transition-state theory on rev-vdW-DF2//r2SCAN+rVV10 gives the reaction O-SiHMe2* + O3 → O-SiHMe(OOOMe)* (oxidant's insertion; following O-H* + SiH2Me2 → O-SiHMe2* + H2; the grafted Si is bonded to one O of the surface) on α-cristobalite SiO2(101) with 4.9 single silanols per nm² (1.63 nm² cell) (remark: not checked against measurements; a lower path may exist; a spin crossing wasn't calculated; one determinant describes ozone poorly; other bonds change too) a log rate (base 10, s⁻¹ per free site) with the gas at 1 Torr as the initial state, at 100 °C of -6.3, a log rate (base 10, s⁻¹ per free site) with the gas at 1 Torr as the initial state, at 200 °C of -4.6, a log rate (base 10, s⁻¹ per free site) with the gas at 1 Torr as the initial state, at 300 °C of -3.4, a log rate (base 10, s⁻¹ per free site) with the gas at 1 Torr as the initial state, at 400 °C of -2.5, a common logarithm of the rate constant in s⁻¹ for the adsorbed reactant to cross the barrier at 100 °C of 0.2 and a common logarithm of the rate constant in s⁻¹ for the adsorbed reactant to cross the barrier at 200 °C of 2.6. r2SCAN+rVV10//rev-vdW-DF2 predicts that CH₃CH(CH₂)CH₃ ligand loss, Al(CH₃CH(CH₂)CH₃)2(C5H5)(ads) → Al(CH₃CH(CH₂)CH₃)(C5H5)(ads) + CH₃CH(CH₂)CH₃(ads), on the Al-terminated RuAl(100) surface (remark: the same calculation in rev-vdW-DF2 missed its lab check; an adsorbate's ring lies on the surface, and has nearly left its metal) has a barrier height from the adsorbed reactant to the transition state of 0.83 eV. r2SCAN+rVV10 gives the reaction Si-H* + InEt3 → Si-InEt2* + C2H6 (ligand exchange on a hydrogen-ended surface) on H/Si(100)-(2×1) with one H at each end of every dimer (1.18 nm² cell) a Δμ_z per cell at the TS relative to the surface before reaction (z along the outward normal) of 0.35 e Å, a Hirshfeld partial charge of the reacting Si at the TS of 0.00 e, a Hirshfeld partial charge of the reacting H at the TS of -0.03 e, a Hirshfeld partial charge of the reacting In at the TS of 0.47 e, a Hirshfeld partial charge of the reacting C at the TS of -0.15 e and a difference in surface-normal dipole per cell, reacted surface without any gaseous product minus the step's starting surface (positive towards the vacuum) of 0.20 e Å. r2SCAN+rVV10 gives the reaction HF(g) → F(surface) + 1/2 H2(g) on initially bare HfN(100), after adsorbing 7.4 F per nm² (0.81 nm² cell) (remark: not checked against measurements; r2SCAN+rVV10's magnetism here may be an artefact) a mean ΔE_rxn from zero up to this coverage of -2.53 eV. HISS + transition-state theory with a kT/h prefactor predicts that a gallium dangling bond back-bonded to three nitrogen atoms near the interface of Al₂SiO₅ with the (0001) surface of GaN (0.9 Å into the GaN from interface 1, the Ga face, (0001), of GaN against Al2SiO5, total charge 0, reaction: Ga-H + H′2 → Ga-H′ + HH′) (remark: one path at one site in one model; not checked against measurements) has a log10 of the ZPE-corrected forward rate constant in s⁻¹ at 125 °C of 0.2, a log10 of the ZPE-corrected forward rate constant in s⁻¹ at 400 °C of 5.6, a log10 of the ZPE-corrected reverse rate constant in s⁻¹ at 125 °C of 3.6 and a log10 of the ZPE-corrected reverse rate constant in s⁻¹ at 400 °C of 7.6. r2SCAN+rVV10 gives initially bare rutile GeO2(110), after replacing 5.6 O per nm² by 2 Cl each (1.07 nm² cell) (remark: a rebuilt layer, which a real surface needn't reach; sensitive to the slab's thickness) a total number of ruptured back bonds in the cell of 23. r2SCAN ΔSCF on r2SCAN+rVV10 geometries predicts that a surface N atom (bonded to 2 H, and to O of the adsorbate; donating an H bond to O; 0.7 Å above the adsorbate-free surface's top heavy atom) beside reacted O3 (split into O2 (on Si) and H2NO (with NH2 from the slab, with no bond to the surface)) on amorphous Si2N2O with 1.7 NH2, 3.4 OH and 3.4 NH per nm² (coverage 0.85 per nm²) (remark: its lab check passed, but had no case like this; one small patch, and a learned potential made the glass; the surface is metastable, as it has a lower form; other products may be lower; less sure, as electrons probably drifted into a level that the hole pulls down) has a N 1s binding energy (referenced to the vacuum level of the adsorbate-free surface, calibrated to one measured line) of 406.51 eV, a binding energy offset of the nitrogen 1s photoemission peak from the substrate's own peak of 4.32 eV and a final-state component of the N 1s CLS (referenced to the substrate line) of 0.46 eV. PBEsol on r2SCAN geometries gives vacancy-mediated migration of Cd in W [Pm3̄n] (on W's site, paired with a vacancy of W) (remark: not checked against measurements) a barrier to long-range 3D migration of 3.11 eV, a highest transition-state energy among the impurity hops, referenced to the ground-state impurity–vacancy complex of 1.50 eV and an E_b(solute–vacancy), with E_b > 0 for attraction of 0.54 eV. rev-vdW-DF2//r2SCAN+rVV10 gives the reaction AlBr2* + F* + SiBr4(g) → AlBr3* + SiFBr3(g) at a top Al atom (originally bonded to 6 F) on 6-fold site of α-AlF₃(011̄2) (1.92 nm² cell) (remark: not checked against measurements; a state may be metastable) a ligand uptake energy (negative = exothermic) of 1.20 eV. r²SCAN predicts that B substituting for Mo in amorphous Mo₂C (mean over sites) (remark: not checked against measurements; a learned potential made the glass; sites were chosen for an easy hop of the host's atom) has a ΔE‡ for the hop into a neighboring Mo vacancy of 1.20 eV. r2SCAN+rVV10 predicts that a C atom (bonded to 3 H and N; one of 6 alike) of intact adsorbed HfCp(NMe2)3 on fluorinated (001) surface of monoclinic HfO₂ with a bridging F coverage of 7.6 nm⁻² (coverage 0.95 per nm²) (remark: one of several forms of this termination; the surface is metastable, as it has a lower form) has a minimum bond distance r_min(C–H) of 1.08 Å, a d_max(C–H) of 1.10 Å, a C-N bond distance of 1.46 Å and a Δz above the uppermost heavy atom of the adsorbate-free surface of 2.8 Å. HSE06+D3(BJ)//r2SCAN+rVV10 gives the Al_n cluster (n = 2) adsorbed on a 1T-phase SnS₂ monolayer (lowest form found, unreacted with the surface) (remark: the same calculation in r2SCAN+rVV10 missed its lab check; rests on an intact structure that is metastable against reacting with the surface) a binding energy per atom relative to free atoms (positive = bound) of 2.51 eV. r²SCAN gives Cu in solid solution in RhAl [Pm3̄m] (rich limits set by the pure elements or spontaneous vacancies, ignoring other compounds) (remark: this method missed its lab check; this route is in doubt) an equilibrium activation energy Q for diffusion via Rh vacancies in the Rh-rich limit, measured from its lowest-energy site of 7.88 eV and an equilibrium activation energy Q for diffusion via Rh vacancies in the Al-rich limit, measured from its lowest-energy site of 3.47 eV. LAK on r2SCAN geometries predicts that an O atom (bonded to 3 In and 1 Ga; 3.43 Å from the defect) at interstitial H (charge +1; as a hydroxyl; nearest metals Ga at 2.5 Å, In at 2.7 Å, In at 2.7 Å, Ga at 2.8 Å and In at 3.1 Å) in In-Ga-O in the amorphous phase (In:Ga at. ratio 1:1) (remark: such values missed their lab check; a learned potential made the glass; the sign means little, as η is near 1) has a ¹⁷O quadrupolar coupling constant C_Q of -2.09 MHz. r2SCAN ΔSCF on r2SCAN+rVV10 geometries gives a surface Zr atom (bonded to 6 O, and to Cl of the adsorbate; 0.9 Å below the adsorbate-free surface's top heavy atom; one of 2 alike) beside intact adsorbed SiCl4 on clean monoclinic ZrO₂(1̄11) slab (coverage 0.75 per nm²) (remark: its lab check passed, but had no case like this; at best metastable, as a reacted form is lower; less sure for a transition metal in a compound) a binding energy offset of the zirconium 3d5/2 photoemission peak from the substrate's own peak of 0.11 eV, a Zr 3d5/2 CLS in the initial-state approximation, relative to the substrate peak of 0.08 eV and a final-state component of the Zr 3d5/2 CLS (referenced to the substrate line) of 0.03 eV. rev-vdW-DF2 predicts that the reaction RuOF4* → RuF4* + O* on Ru(0001) precovered with 11.8 H per nm² (1.02 nm² cell) (remark: this method missed its lab check on clean surfaces' barriers) has a barrier height from the adsorbed reactant to the transition state of 0.36 eV, a transition-state energy referenced to the vapour-phase reactant of -2.69 eV and a ΔΔE_TS (covered − clean, each vs. gas phase) of 1.86 eV.